First-principles data

| compound | theory | remark | work function [eV] |
|---|---|---|---|
| N-modified Cu(111) (adatom coverage 0.25 ML) | r2SCAN+rVV10 | the added element's arrangement is assumed | 5.97 |